Simulation summary

crystal	space group	system	functional	remark	result
beta-polonium (11-20) surface	-	11.9 Å film	PBEsol+SOC	doubtful	density of states within about 0.2 eV of the Fermi level 0.520 states/eV per atom
ZrRuSi (zirconium ruthenium silicide)	Cc	neutral ruthenium-on-zirconium antisite (Ru_{Zr}) (11-fold site), 36-atom cell	r²SCAN	-	mean outward shift of the defect site's first shell of neighbours -0.041 Å; largest shift of a host atom 0.584 Å
Zn3Mo2O9 (zinc molybdenum oxide)	P21/m	gallium substitutional on molybdenum (Ga_{Mo}) (site 2 of 2), 1 in 4	r²SCAN	-	lattice constant a 7.674 Å; lattice constant b 7.043 Å; lattice constant c 8.299 Å; mean distance from the doped site to its 4 nearest neighbours 1.842 Å; change in volume per atom -2.103 %
Ru3Ir2Co intermetallic	P-3m1	-	LDA	doubtful: it includes the strain energy of another functional's geometry	energy of formation 0.08 eV per atom
VNiP	P-62m	-	GGA-PBEsol	-	density of states within about 0.4 eV of the Fermi level 0.924 states/eV per atom
Hf2Ta3	C2/m	(001) surface, 14.5 Å film	r2SCAN+rVV10+SOC	-	work function 3.46 eV
WRh3Al2 intermetallic	P4/mmm	-	r2SCAN+SOC	-	volume 13.6 Å³ per atom
titanium tritelluride	P-1	-	HSE12s	-	density of states within about 0.4 eV of the Fermi level 0.289 states/eV per atom